First-principles data

[PET-MAD-S 1.6+D3(BJ) (machine-learned potential)] α-PbO2-type GeO2 [Pbcn], -0.75% (001) biaxial strain: energy relative to the unstrained cell = 1.567 meV/atom, mean in-plane stress, positive in tension = -3.709 GPa
[MEAM (force field)] FePd [I41/amd], -0.5% (001) biaxial strain: energy relative to the unstrained cell = 0.301 meV/atom, mean in-plane stress, positive in tension = -0.720 GPa
[r2SCAN+SOC] scheelite LaNbO4, -3% [001] uniaxial strain: energy relative to the unstrained cell = 5.503 meV/atom, uniaxial stress, positive in tension = -4.194 GPa
[rVV10] InAlCl6 [C2], +1% (001) biaxial strain, out-of-plane dimension fixed: energy relative to the unstrained cell = 1.102 meV/atom, mean in-plane stress, positive in tension = 0.700 GPa
[DFT (LDA)] CsK2InCl6 [R3], +2% (0001) biaxial strain: energy relative to the unstrained cell = 2.264 meV/atom, mean in-plane stress, positive in tension = 0.586 GPa
[PET-MAD-S 1.6+D3(BJ) (machine-learned potential)] AsSeCl [P3m1], -1.5% (0001) biaxial strain: energy relative to the unstrained cell = 3.099 meV/atom, mean in-plane stress, positive in tension = -1.450 GPa
[DFT (r2SCAN)] K2PtS2 [Immm], +2% biaxial strain in the (010) plane: energy relative to the unstrained cell = 5.882 meV/atom, mean in-plane stress, positive in tension = 1.914 GPa
[r2SCAN+D3(BJ)] B1 CdO, -1.6% [001] uniaxial strain: energy relative to the unstrained cell = 1.713 meV/atom, uniaxial stress, positive in tension = -2.710 GPa
[MACE-MPA-0 (machine-learned potential)] WN [Pm-3m], +2% (001) biaxial strain: energy relative to the unstrained cell = 15.77 meV/atom, mean in-plane stress, positive in tension = 10.48 GPa
[DFT-PBEsol] LaNiBi [F-43m], +2.4% shear strain between [001] and [110]: energy relative to the unstrained cell = 1.237 meV/atom, shear stress = 0.679 GPa
[BLYP] Ge2N2O [Cmc21], +1% [010] uniaxial strain: energy relative to the unstrained cell = 0.578 meV/atom, uniaxial stress, positive in tension = 1.233 GPa
[rigid-ion Morse (force field)] Ba2SrCaO4 [P2/m], shear strain of +5.4% between the [100] and [010] directions: energy relative to the unstrained cell = 6.087 meV/atom, shear stress = 2.031 GPa
[MACE-MPA-0 (machine-learned potential)] V6Mo [R-3], -3% (0001) biaxial strain: energy relative to the unstrained cell = 15.61 meV/atom, mean in-plane stress, positive in tension = -6.810 GPa
[MACE-MPA-0 (machine-learned potential)] AgCNS [Pnnm], -0.75% (001) biaxial strain: energy relative to the unstrained cell = 0.245 meV/atom, mean in-plane stress, positive in tension = -0.251 GPa
[r2SCAN+D3(BJ)] 2H-WS2 [P63/mmc], +0.75% (0001) biaxial strain: energy relative to the unstrained cell = 1.875 meV/atom, mean in-plane stress, positive in tension = 2.289 GPa
[DFT (r2SCAN)] wurtzite MgTe [P63mc], +1.5% (0001) biaxial strain: energy relative to the unstrained cell = 3.115 meV/atom, mean in-plane stress, positive in tension = 0.976 GPa
[AM05] KAg3ZrSe4 [P-43m], +1.6% uniaxial strain along [110]: energy relative to the unstrained cell = 0.179 meV/atom, uniaxial stress, positive in tension = 0.131 GPa
[SevenNet-l3i5 (machine-learned potential)] CaLaPdZn2 [Imm2], -1.2% (100) biaxial strain: energy relative to the unstrained cell = 1.627 meV/atom, mean in-plane stress, positive in tension = -0.990 GPa
[PET-OMat-S (machine-learned potential)] GaAl2BP4 [R3m], +2.4% (0001) biaxial strain: energy relative to the unstrained cell = 12.17 meV/atom, mean in-plane stress, positive in tension = 4.204 GPa
[DFT (r2SCAN)] Ag2CdSiS4 [Pmn21], +1.2% biaxial strain in the (010) plane: energy relative to the unstrained cell = 1.438 meV/atom, mean in-plane stress, positive in tension = 0.874 GPa
[DFT (r2SCAN)] GaAl3N4 [P-43m], +1.5% biaxial strain in the (111) plane: energy relative to the unstrained cell = 7.085 meV/atom, mean in-plane stress, positive in tension = 7.181 GPa
[PET-OMat-S (machine-learned potential)] Sc2TeS [R3m], -1% biaxial strain in the (11-20) plane: energy relative to the unstrained cell = 2.077 meV/atom, mean in-plane stress, positive in tension = -1.619 GPa
[PET-OMAD-S (machine-learned potential)] wurtzite CdS [P63mc], -0.75% uniaxial strain along [1-100]: energy relative to the unstrained cell = 0.205 meV/atom, uniaxial stress, positive in tension = -0.350 GPa
[r2SCAN+D3(BJ)] wolframite-type ScTaO4 [P2/c], -1% [100] uniaxial strain: energy relative to the unstrained cell = 0.599 meV/atom, uniaxial stress, positive in tension = -1.637 GPa